First-principles data

## pyrite-type copper diselenide(001) surface, t_film = 12.1 Å
PBE results
remark: doubtful: it includes the strain energy of another functional's geometry
surface energy per unit area: 0.1 J/m^2

## ordered Hg0.5Cd0.5Se0.5Te0.5(11-20) surface in R3m, No. 160, t_film = 6.8 Å
PBE results
surface energy per unit area: 0.2 J/m^2